First-principles data

compound	space group	case	theory	remark	substitution energy E<sub>sub</sub> [eV]
Ti<sub>8</sub>Si<sub>7</sub>Ge	No. 12	arsenic substituting for silicon (site 3 of 4), substitution level 1/14	DFT-LDA	doubtful: it includes the strain energy of another functional's geometry	-0.21
TiSSe	-	chlorine substituting for sulfur in a sheet, substitution level 1/12	DFT (PBEsol)	doubtful	-0.60